DFT results

[PBEsol] CoNiCd2 (space group P4/mmm): elastic tensor component C12 = 104.0 GPa, elastic tensor component C13 = 121.0 GPa, elastic tensor component C33 = 130.6 GPa, elastic tensor component C44 = 87.96 GPa, maximum site-projected spin moment = 1.214 μ_B, ν (Hill average) = 0.353
[PBEsol] VCuPd2 (space group I-4m2): elastic tensor component C12 = 187.4 GPa, elastic tensor component C13 = 151.3 GPa, elastic tensor component C33 = 291.3 GPa, elastic tensor component C44 = 99.44 GPa, maximum site-projected spin moment = 0.993 μ_B, ν (Hill average) = 0.331
[PBEsol] Mn2BiS (space group R-3m): elastic tensor component C12 = 46.11 GPa, elastic tensor component C13 = 44.25 GPa, elastic tensor component C33 = 109.8 GPa, elastic tensor component C44 = 56.01 GPa, maximum site-projected spin moment = 3.216 μ_B, ν (Hill average) = 0.266
[PBEsol] VGaCo2 (space group P4/mmm): elastic tensor component C12 = 122.9 GPa, elastic tensor component C13 = 184.2 GPa, elastic tensor component C33 = 271.7 GPa, elastic tensor component C44 = 115.9 GPa, maximum site-projected spin moment = 0.744 μ_B, ν (Hill average) = 0.333